Ta2Si in No. 140, +0.8% uniaxial strain along [100] by HSE → density of states within about 0.2 eV of the Fermi level 0.381 states/eV per atom, energy relative to the unstrained cell 0.615 meV/atom, uniaxial stress, positive in tension 1.831 GPa
CuSi in Immm by HSE → density of states within about 0.2 eV of the Fermi level 0.197 states/eV per atom, mean Fermi velocity 10.11 10⁵ m/s
Fe4NiGa2 in No. 166, +0.75% biaxial strain in the (0001) plane by optB88-vdW → density of states within about 0.2 eV of the Fermi level 0.475 states/eV per atom, spin polarisation near the Fermi level 7.65 %, largest spin moment on one atom 2.171 μB
In3GaAs3P in P4/mmm by PBEsol+D3(BJ) → density of states within about 0.2 eV of the Fermi level 0.553 states/eV per atom
AuPd2CuSn2 in No. 156, +0.5% uniaxial strain along [1-100] by GGA-PBEsol → density of states within about 0.2 eV of the Fermi level 0.320 states/eV per atom, energy relative to the unstrained cell 0.099 meV/atom, uniaxial stress, positive in tension 0.228 GPa
Co3Pd4Ni in No. 25, +1% uniaxial strain along [010] by GGA-PBEsol → density of states within about 0.2 eV of the Fermi level 1.185 states/eV per atom, spin polarisation near the Fermi level -76.88 %, largest spin moment on one atom 1.995 μB, energy relative to the unstrained cell 1.128 meV/atom, uniaxial stress, positive in tension 2.707 GPa
TiCrIrZn in No. 216, -1% uniaxial strain along [001] by GGA-PBEsol → density of states within about 0.2 eV of the Fermi level 0.265 states/eV per atom, mean Fermi velocity 2.234 10⁵ m/s, spin polarisation near the Fermi level -68.66 %, largest spin moment on one atom 2.804 μB, magnetocrystalline anisotropy (positive for an easy axis) -0.041 meV/atom, magnetocrystalline anisotropy per volume (positive for an easy axis) -0.472 MJ/m³
TaRu7 in No. 225 by revTPSS → density of states within about 0.2 eV of the Fermi level 0.938 states/eV per atom
Ru3Pt in No. 44 by r²SCAN → density of states within about 0.2 eV of the Fermi level 1.045 states/eV per atom, mean Fermi velocity 4.017 10⁵ m/s
In3GaN3Sb in No. 156 by DFT-LDA → density of states within about 0.2 eV of the Fermi level 0.204 states/eV per atom
Ni2GeSi in No. 129 by GGA-PBEsol → density of states within about 0.2 eV of the Fermi level 0.299 states/eV per atom
MgHf3Ir2NiIn2 in No. 38 by DFT-LDA → density of states within about 0.2 eV of the Fermi level 0.576 states/eV per atom